Simulation summary

[HSE06-D3(BJ)//r2SCAN+rVV10] a-Si3N4 with an areal density of 4.3 per nm² for NH2 and 4.3 per nm² for NH, reaction N-H* + MoF6 → N-MoF5* + HF at a full inhibitor layer of acetic acid (bound by AcOH + NH2* → C2H3O2* + NH3; 4.3 per nm²), lateral cell area: 1.16 nm² (remark: not checked against measurements; its edge-sharing tetrahedra may be unusually reactive; one patch of a glass that a learned potential made; the slab has a lower form): transition-state energy (relative to the separated reactants) = 0.68 eV, shift of the transition-state energy by the inhibitor (inhibited less uninhibited surface, each at its best site) = 1.23 eV, reaction energy (from the separated reactants to the adsorbed products) = -0.79 eV, reaction energy (from the separated reactants to the separated products) = -0.40 eV
[HSE06-D3(BJ)//r2SCAN+rVV10] amorphous SiO2 with 4.1 × 10¹⁴ F atoms/cm², etch step (*O)SiF3 + HF(g) + NH3(g) → *OH + NH3(g) + SiF4(g) (HF breaking the last Si-O back bond, with NH3 as the proton's relay; once the site has reacted with 1 HF), Si site, reactant r(Si-F) = 1.56, 1.57, 1.57 Å and r(Si-O) = 1.61 Å, rupture of the 1.61 Å bond, A_cell = 1.45 nm² (remark: r2SCAN+rVV10 missed its lab check on barriers; a barrierless path may exist; a higher saddle may lie on the way; one patch of a glass that a learned potential made; one site of one small amorphous model; the saddle covers only a later part of the step; the surface is metastable, as it has a lower form): transition-state energy (relative to the separated reactants) = -1.09 eV
[rev-vdW-DF2//r2SCAN+rVV10] clean Cu(111) surface, reaction HfCp(NMe2)3 → C11H22HfN3* + H* (by C-H scission; HfCp(NMe2)3 = (cyclopentadienyl)tris(dimethylamido)hafnium) at a full inhibitor layer of trichloro(propyl)silane (bound by Si(nPr)Cl3 → SiC3H7Cl2* + Cl*; 2.0 per nm²), less one molecule per cell,, lateral cell area: 1.48 nm² (remark: not checked against measurements; an unconfirmed saddle; the inhibitors move aside, over an unknown barrier): transition-state energy (relative to the separated reactants) = -0.58 eV, activation barrier (from the adsorbed state) = 0.72 eV, shift of the transition-state energy by the inhibitor (inhibited less uninhibited surface, each at its best site) = -0.24 eV
[optB88-vdW//r2SCAN+rVV10] amorphous Al2O3 surface bearing 7.2 OH groups per nm², reaction [C6H6N]* + MoOF4 → F* + [C6H6N]MoOF3 at a full inhibitor layer of aniline (bound by aniline + OH* → C6H6N* + H2O; 4.5 per nm²), lateral cell area: 1.11 nm² (remark: not checked against measurements; from a constrained structure, not a true saddle; one patch of a glass that a learned potential made; the slab has a lower form; the top may be a constrained point on the way into the layer): transition-state energy (relative to the separated reactants) = 0.32 eV
[rev-vdW-DF2//r2SCAN+rVV10] Cu2O(100) slab with 5.6 bridge-bonded OH per nm² (native Cu oxide model), reaction HfCl4 → HfCl3* + Cl* at a full inhibitor layer of (dimethylamino)trimethylsilane (bound by SiMe3(NMe2) + H* → SiC3H9* + C2H7N; 2.8 per nm²), lateral cell area: 1.43 nm² (remark: not checked against measurements): transition-state energy (relative to the separated reactants) = 1.00 eV, activation barrier (from the adsorbed state) = 1.33 eV, shift of the transition-state energy by the inhibitor (inhibited less uninhibited surface, each at its best site) = 1.81 eV
[optB88-vdW//r2SCAN+rVV10] clean W(110) surface, reaction [C2H6N]* + HfCp2Me2 → Me* + [C2H6N]Hf(C5H5)2Me (HfCp2Me2 = bis(cyclopentadienyl)dimethylhafnium) at a full inhibitor layer of bis(dimethylamino)dimethylsilane (bound by SiMe2(NMe2)2 → SiC4H12N* + C2H6N*; 1.3 per nm²), lateral cell area: 1.48 nm² (remark: not checked against measurements): transition-state energy (relative to the separated reactants) = 1.34 eV, activation barrier (from the adsorbed state) = 2.22 eV, reaction energy (from the separated reactants to the adsorbed products) = -0.62 eV, reaction energy (from the separated reactants to the separated products) = 0.37 eV
[r2SCAN+rVV10] TiN(100) (clean surface), reaction [C2H2N3]* + MoCl5 → Cl* + [C2H2N3]MoCl4* at a full inhibitor layer of 1,2,4-triazole (bound by triazole → C2H2N3* + ½ H2; 5.6 per nm²), lateral cell area: 1.78 nm² (remark: not checked against measurements; from a constrained structure, not a true saddle): transition-state energy (relative to the separated reactants) = 3.33 eV, activation barrier (from the adsorbed state) = 4.65 eV
[optB88-vdW//r2SCAN+rVV10] amorphous HfO2 with 6.7 OH per nm², reaction O-H* + Ru(EtCp)2 → O-Ru(EtCp)* + EtCpH (Ru(EtCp)2 = bis(ethylcyclopentadienyl)ruthenium) at a full inhibitor layer of bis(dimethylamino)dimethylsilane (bound by SiMe2(NMe2)2 + H* → SiC4H12N* + C2H7N; 1.7 per nm²), 1.19 nm² cell (remark: not checked against measurements; a surface atom is drawn up, over an unknown barrier; an unconfirmed saddle; one patch of a glass that a learned potential made): transition-state energy (relative to the separated reactants) = 2.55 eV, activation barrier (from the adsorbed state) = 3.56 eV, shift of the transition-state energy by the inhibitor (inhibited less uninhibited surface, each at its best site) = 2.14 eV